DFT results

Pb$_2$OPo (P4/nmm) was studied in BEEF-vdW, where its m$_e$* equals 0.42 mₑ.
ordered Cs$_{0.5}$Li$_{1.5}$S (P$\bar{4}$m2) was studied in DFT (PBEsol), where its m$_e$* equals 0.38 mₑ.
ordered In$_{0.4}$Ga$_{0.6}$P (Cm) (uniaxial [010] strain of -2.4%) was studied in DFT (r2SCAN), where its m$_e$* equals 0.11 mₑ.
Within r²SCAN+D3(BJ), C$_3$H$_3$N$_7$O$_3$ (P$\bar{1}$) (under biaxial strain of +1.6% in the (100) plane, other dimensions fixed) is found to have a m$_e$* of 8.52 mₑ.
CaSn$_2$Te$_3$ (P$\bar{3}$m1) was studied in BEEF-vdW, where its m$_e$* equals 0.18 mₑ.
Within HLE16, SrHgGeSe$_4$ (Ama2) is found to have a m$_e$* of 0.67 mₑ.
titanium trisulfide (P2$_1$/m) was studied in GLLB-SC, where its m$_e$* equals 0.77 mₑ.
Within MS0, Rb$_2$Hg$_3$Pb$_2$S$_8$ (P$\bar{1}$) is found to have a m$_e$* of 0.56 mₑ.
Within DFT (r2SCAN), chalcopyrite copper aluminium diselenide (I$\bar{4}$2d) (uniaxial [001] strain of +0.5%) is found to have a m$_e$* of 0.15 mₑ.
Ga$_2$Al$_3$BAs$_6$ (Cm) was studied in LAK, where its m$_e$* equals 0.22 mₑ.
SrTiIrAl (F$\bar{4}$3m) was studied in N12, where its m$_e$* equals 0.35 mₑ.
RbAlP (C2/m) (uniaxial [010] strain of +0.8%) was studied in DFT (PBEsol), where its m$_e$* equals 0.43 mₑ.
Within DFT (PBEsol), RbKCdTe (F$\bar{4}$3m) is found to have a m$_e$* of 0.35 mₑ.
Within DFT (PBEsol), PbCd$_4$Se$_5$ (Imm2) (uniaxially strained by -4.5% along [001], zero transverse strain) is found to have a m$_e$* of 0.54 mₑ.
Within r²SCAN+D3(BJ), C4H4N2O3 (P-1) is found to have a m$_e$* of 2.40 mₑ.
Within WC, Ca$_2$AlTaO$_6$ (Fm$\bar{3}$m) is found to have a m$_e$* of 0.74 mₑ.